We ran r²SCAN on Ti$_4$Co$_4$SnSb$_3$H (space group Cm) and found that its enthalpy of formation is -0.51 eV per atom.
We ran r²SCAN on FeRh (space group P4/nmm) and found that its enthalpy of formation is -0.10 eV per atom.
We ran r²SCAN on ScMn$_2$Fe$_4$Sn$_6$ (space group Cmmm) and found that its enthalpy of formation is -0.11 eV per atom.
We ran r²SCAN on Sn$_2$Nb$_2$O$_7$ (space group I$\bar{4}$2d) and found that its enthalpy of formation is -2.23 eV per atom.